First-principles data

| Crystal | System | Functional | Minimum chromium–fluorine Wiberg bond index | max. WBI(Cr–F) | WBI(Cr–O_oxo) |
|---|---|---|---|---|---|
| [CrO2F3]⁻ dissolved in water | trigonal-bipyramidal geometry, singlet state | ωB97M-V/SMD//B3LYP-D4 with no outer waters | 0.51 | 0.53 | 1.87 |